Calculated properties

## (100)-oriented Sr₂LaTaAs₄ surface in #12, film thickness 7.1 Å
vdW-DF2 results
remark: doubtful: it includes the strain energy of another functional's geometry
surface energy: 1.22 J/m²

## ScNbB2 in Pmn21, N substituting for B (site 1 of 2), 1 in 16
GGA-PBE results
lattice constant a: 3.180 Å
lattice constant b: 6.432 Å
lattice constant c: 4.750 Å
mean distance from the doped site to its 2 nearest neighbours: 1.934 Å
change in volume per atom: -0.718 %

## NiZnAl₂ in #11
MACE-MPA-0 (machine-learned potential) results
lowest optical phonon at the zone centre (negative if imaginary): 88.30 cm⁻¹

## InSe in #58
GGA-PBE results
lattice constant a: 4.944 Å
lattice constant b: 11.12 Å
lattice constant c: 4.186 Å
density: 5.594 g/cm³
mean distance to the nearest neighbour: 2.675 Å
shortest distance between two atoms: 2.675 Å
measured: InSe (phase not stated): density 5.55 g/cm³